Simulation summary

rev-vdW-DF2 predicts that Ir(C₂H₅)F₅ adsorbed on the Al/Ir-terminated IrAl(110) surface has a d_min(F–Al), adsorbate F to surface Al of 1.74 Å, a d_min(F–Ir), adsorbate F to surface Ir of 2.26 Å, an Ir-C bond length of the adsorbed species of 2.04 Å, an intra-adsorbate C–C bond length of 1.52 Å and a maximum Ir-F bond length within the adsorbate of 2.36 Å. r²SCAN+rVV10 predicts that wurtzite-type Al₀.₇₅Sc₀.₂₅N with boron substituted on 4.17% of the cation sites (zero external stress, single Al₃₄Sc₁₂B₂N₄₈ SQS cell, lowest-lying free (unconstrained) switching path found, 48-f.u. cell) (remark: not checked against measurements) has a barrier height for polarization switching of 63.1 meV per formula unit. B2GP-PLYP-D3(BJ)//ωB97X-D3(BJ) gives the gas-phase dissociative ionization e⁻ + AuMe2(PMe3) → AuMe2⁺ + PMe3 + 2 e⁻ (remark: not checked against measurements) a thermochemical threshold at 0 K of 8.54 eV. LDA gives 5-layer MoS₂ with AbA BcB AbA BaB AbA stacking (site letters run upward through the stack, cations lowercase and anions uppercase) (remark: not checked against measurements) an interlayer distance between the facing atomic planes of layers 1 and 2 from the bottom of 2.893 Å, an interlayer distance between the facing atomic planes of layers 2 and 3 from the bottom of 2.898 Å, an interlayer distance between the facing atomic planes of layers 3 and 4 from the bottom of 2.929 Å and an interlayer distance between the facing atomic planes of layers 4 and 5 from the bottom of 2.926 Å. PBE0-D3(BJ)//ωB97X-D3(BJ) gives gaseous HfCl (name: hafnium monochloride) (remark: not checked against measurements; not a one-electron transition, so may not be a spectrum's first strong band) an EA_vert of 0.52 eV. optB88-vdW//rev-vdW-DF2 gives the reaction Ru(C6H6)(chd)(g) + 31 O3(g) → Ru(s) + 12 CO2(g) + 31 O2(g) + 7 H2O(g) (chd: 1,3-cyclohexadiene) (remark: this method missed its lab check, putting depositions too far uphill) an electronic reaction energy ΔEr of -107.48 eV, a reaction free energy at 200 °C with each gas at 1 bar of -119.47 eV, a reaction free energy at 300 °C with each gas at 1 bar of -122.10 eV and a reaction free energy at 400 °C with each gas at 1 bar of -124.65 eV. PBE0-D3(BJ)//ωB97X-D3(BJ) gives electron ionization of gaseous C₂F₅CN with neutral loss of C₂F₅ to leave CN⁺ and 2 free electrons (parent molecule: pentafluoropropionitrile) a thermochemical threshold at 0 K of 18.65 eV. ωB97M-V//ωB97X-D3(BJ) gives the vapor-phase oxidative addition reaction between Rh(acac)(CO) and CH₄ yielding RhH(acac)(CH₃)(CO) (acac: acetylacetonate) a κ_Eckart (highest TS, 100 °C) of 1, a κ_Eckart (highest TS, 200 °C) of 1, a κ_Eckart (highest TS, 300 °C) of 1 and a κ_Eckart (highest TS, 400 °C) of 1. r2SCAN predicts that P63mc ZnO containing 2.6×10²¹ cm⁻³ of La_Zn substitutional defects (6.25% of Zn sites) (periodic neutral impurities, r2SCAN lattice of the undoped host) (remark: not checked against measurements) has an average linear lattice expansion if the cell were free to relax of 1.616 %, a strain along the c axis if the cell were allowed to relax of 1.402 %, a relative change in lattice parameter perpendicular to c at zero stress of 1.722 %, a (Δa/a)/N_dopant of 6.11 Å3 and a calculated band gap change due to dopant-induced lattice strain alone of -0.068 eV. optB88-vdW on rev-vdW-DF2 geometries predicts that an ordered monolayer of the carboxylic acid C12H25NO2 (R-COOH → RCOO* + ½ H2, R = 11-aminoundecyl) on bare Cu(111) (4.55 molecules per nm², 1 per cell) (remark: this kind of calculation missed its lab check; such changes were mostly too negative; noisy by about 0.05 eV) has a change in work function after coating (Δφ) of -1.90 eV. r2SCAN predicts that an O atom (bonded to 1 In, 2 Ga and 1 Zn; to 1 In and 2 Ga without the defect; 3.68 Å from the defect) at interstitial H (charge -1; as a hydroxyl; nearest metals Ga at 2.4 Å, Zn at 2.6 Å, Zn at 2.8 Å, In at 2.9 Å and Ga at 3.0 Å) in amorphous indium gallium zinc oxide with an atomic ratio of In:Ga:Zn = 4:2:3 (remark: such values missed their lab check; a learned potential made the glass; metals trap two of the electrons, and in HSE06 such forms are almost never as stable as charge +1) has a ¹⁷O C_Q of 2.53 MHz and an asymmetry ηQ of the quadrupole coupling tensor of 0.81. r2SCAN gives fcc Ir(111) under a graphene monolayer (surface area per cell: 102 Å²) (remark: not checked against measurements) a k∥-conserving fraction of electron reflection of 0.99 and a fraction of electrons undergoing interband reflection of 0.38. HSE06 on r²SCAN geometries gives an interstitial La atom in a-SiOₓ (x = 1.5) (Fermi level at the middle of the band gap) (remark: not checked against measurements; the glass is a bond-switching model) a stable charge state q of 1 e. In the lab, TaSi2 (P6222) shows a work function of 4.71 eV (298 K). rev-vdW-DF2 predicts that a (101̄0)-oriented surface of tantalum disilicide (P6₄22) (outer planes as cut: Si/Si2/Ta/Si2 at depths of 0.0/0.7/1.3/2.0 Å) (remark: not checked against measurements) has a work function φ of 4.83 eV. RPBE//r²SCAN+rVV10 gives the etch step *AlCl2 + *Cl → AlCl3(g) (the Al is an adatom, and takes Cl from the terrace) on NiAl(110) bearing 1.1 Cl per nm² on the terrace (0.92 nm² surface cell) (remark: not checked against measurements; a higher saddle may lie on the way) a kinetic barrier of 0.13 eV, an ETS − E_products(ads) of 0.19 eV and an effective activation energy Ea,eff (largest uphill climb from any state to a later one, desorption included) of 0.42 eV. HSE06 (partly with r²SCAN force constants) + T-matrix and Boltzmann transport gives the point defect Cr(Si) in 3C-silicon carbide (F4̄3m) (charge q = 0, 2S = 2, n_def = 1×10²⁰ cm⁻³) (remark: the same calculation in r2SCAN missed its lab check; leaves out scattering by the defect's spin or reorientation; may not be converged in the phonon mesh; from a small supercell, whose images affect the defect strongly) a κph at 300 K for a 20 nm phonon-boundary scattering length of 31.9 W/m·K, a κph at 300 K for a 100 nm phonon-boundary scattering length of 74.1 W/m·K and a κph at 300 K for a 1000 nm phonon-boundary scattering length of 142 W/m·K. ωB97M-V//r²SCAN+rVV10 predicts that the reaction [C7H5O2]* + HfCl4 → Cl* + [C7H5O2]HfCl3 at a full inhibitor layer of benzoic acid (bound by PhCOOH + NH2* → C7H5O2* + NH3; 4.3 per nm²), less one molecule per cell, on a-Si₃N₄ with 4.3 NH₂/nm² and 4.3 NH/nm² (1.16 nm² supercell) (remark: not checked against measurements; its edge-sharing tetrahedra may be unusually reactive; one patch of a glass that a learned potential made; the slab has a lower form) has an apparent barrier (transition state vs. separated reactants) of 1.01 eV, an activation barrier relative to the adsorbed state of 1.74 eV, a ΔE_rxn (separated reactants → adsorbed products) of -0.16 eV and an energy of the separated products relative to the separated reactants of 0.40 eV. rev-vdW-DF2 predicts that Ge in place of one Ir atom 4.4 Å below the Ir(111) surface has a Ge height above the topmost atoms of the clean surface of -4.41 Å, a Ge offset from the lattice site of 0.01 Å, a shortest Ge–Ir distance of 2.73 Å, a Bader charge on Ge of 0.67 e and a maximum displacement of the host atoms of 0.03 Å. transition-state theory on rev-vdW-DF2//r²SCAN+rVV10 gives the reaction O-H* + Hf(OtBu)4 → O-Hf(OtBu)3* + tBuOH (Hf(OtBu)4 = tetrakis(tert-butoxo)hafnium) at a full inhibitor layer of bis(dimethylamino)dimethylsilane (bound by SiMe2(NMe2)2 + H* → SiC4H12N* + C2H7N; 2.1 per nm²) on amorphous SiO₂ with 4.1 OH per 100 Å² of surface (A = 1.45 nm², P = 10 Pa) (remark: not checked against measurements; one patch of a glass that a learned potential made; the slab has a lower form; with estimated vibrations) a log10 of the rate constant of the reverse reaction in s⁻¹ at 250 °C of 6.9 and a log10 of the reaction probability at 250 °C of -20.3. binary-encounter-Bethe (BEB) theory on Hartree-Fock orbitals with an ωB97M-V threshold gives gaseous AlCl2(OiPr) (name: dichloro(isopropoxo)aluminium) (remark: not checked against measurements) a maximum total ionisation cross section by electron impact of 17.3 Å² and an electron ionization (EI) cross-section peak energy of 76 eV. r²SCAN+rVV10 predicts that AlCl₃ adsorbed on bare wurtzite-phase ZnO(101̄0) (molecular adsorption, coverage 0.75 nm⁻²) (remark: not checked against measurements; counts from the monomer, though the vapour can be largely dimers) has an electronic adsorption energy ΔE_ads, exothermic negative of -3.75 eV. BEEF-vdW on rev-vdW-DF2 geometries predicts that an ordered monolayer of the thiol C11H24OS (R-SH → RS* + ½ H2, R = 11-hydroxyundecyl) on adsorbate-free Mo(110) surface (remark: not checked against measurements; a small difference, which magnifies errors) has a differential reaction energy per molecule from 3.58 to 4.09 molecules/nm² (negative = favorable) of -2.1 eV and a differential reaction energy per molecule from 4.09 to 4.77 molecules/nm² (negative = favorable) of -2.6 eV. r²SCAN+rVV10 on rev-vdW-DF2 geometries predicts that an ordered monolayer of the phosphonic acid C12H27O3P (R-PO(OH)2 → RPO3* + H2, R = dodecyl) on adsorbate-free Ta(110) surface (coverage 3.72 molecules nm⁻², 2 per surface cell) (remark: this kind of calculation missed its lab check; such changes were mostly too negative) has a change in work function after coating (Δφ) of -2.62 eV. r²SCAN-D4//ωB97X-D3(BJ) predicts that the gas-phase dissociative ionization e⁻ + SiOI → SiI⁺ + O + 2 e⁻ (remark: not checked against measurements) has a thermochemical threshold at 0 K of 13.19 eV.